r²SCAN run on Al₂LaSr₂O₇ (space group I4/mmm, no. 139) finished: field gradient Vzz (Sr) = -2.21 ×10²¹ V/m², field gradient's asymmetry (Sr) = 0.00, quadrupole coupling size (Sr) = 16.3 MHz, highest NQR line (Sr) = 2.71 MHz, field gradient Vzz (La) = -0.92 ×10²¹ V/m², field gradient's asymmetry (La) = 0.00
r²SCAN run on YHo₃Li₄S₈ (space group R-3m, no. 166) (remark: 4f levels left out) finished: calculated band gap = 2.36 eV
r²SCAN+rVV10 run on Cs3ReCl8 (space group P63mc) finished: nearest neighbours (Re–Cl) = 2.33 Å, nearest neighbours (Cs–Cl) = 3.19 Å
r²SCAN+SOC run on CsPaAs2 (space group R-3m) finished: valence spin splitting = 0.00 meV, valence spin splitting coefficient α = 0.00 eV Å, conduction spin splitting = 0.00 meV, conduction spin splitting coefficient α = 0.00 eV Å
r²SCAN run on ZnAgIrMg (space group F-43m, no. 216) finished: colour CIELAB (L*) = 84, colour CIELAB (a*) = -1, colour CIELAB (b*) = 10, colour CIELAB (C*) = 10
r²SCAN+rVV10 run on IrF6 (space group Pnma) finished: formation energy = -1.65 eV per atom [experimental value: formation enthalpy -580 kJ/mol (orthorhombic)]
r²SCAN run on Ti₃Se (space group P4₂/n, no. 86) finished: formation energy = -0.70 eV per atom
r²SCAN+rVV10 run on C₈H₈Ag₂CoN₆O₁₁ (space group P-1, no. 2) finished: electrons per atom (filled shells, O 2p) = 4.8, band centre from the valence band top (filled shells, O 2p) = -4.81 eV, electrons per atom (filled shells, N 2p) = 3.1, band centre from the valence band top (filled shells, N 2p) = -5.18 eV, electrons per atom (filled shells, H 1s) = 0.4, band centre from the valence band top (filled shells, H 1s) = -8.69 eV